Calculated properties

A pair made of substitutional Hf on the Si site and the H interstitial in quartz (SiO<sub>2</sub>) (space group P3<sub>2</sub>21, No. 154) (N↑ − N↓ equivalent to 1 μB at q = 0 and 0 μB at q = -1, higher-lying local minimum at q = -1) was studied in DD-r2SCAN (remark: one charge is never the lowest (negative U); one vibration describes it poorly; such values missed their lab check), where its Huang–Rhys factor for lattice relaxation after the charge-state change -1 → 0, evaluated in charge state 0 equals 89, its effective phonon energy at charge 0, 0/-1 configuration coordinate equals 20 meV, its Huang–Rhys factor for lattice relaxation after the charge-state change 0 → -1, evaluated in charge state -1 equals 83, its effective phonon energy at charge -1, 0/-1 configuration coordinate equals 24 meV, its luminescence band width at 0 K for capture of an electron by the defect with charge 0 equals 0.61 eV and its emission FWHM at 0 K for hole capture in charge state -1 equals 0.62 eV.
Within HSE06, Al on Hf's site next to interstitial H in monoclinic HfO2 (space group P21/c) (net spin 1 μB at charge -1 and 0 μB at charge -2, in a metastable form at charge -1) (remark: one charge is never the lowest (negative U); it has rearranged away from the named sites; one vibration describes it poorly; such values missed their lab check) is found to have a Huang–Rhys factor for lattice relaxation after the charge-state change -2 → -1, evaluated in charge state -1 of 49, an effective phonon energy at charge -1, -1/-2 configuration coordinate of 29 meV, a Huang–Rhys factor for lattice relaxation after the charge-state change -1 → -2, evaluated in charge state -2 of 46, an effective phonon energy at charge -2, -1/-2 configuration coordinate of 40 meV and a luminescence band width at 0 K for capture of an electron by the defect with charge -1 of 0.59 eV.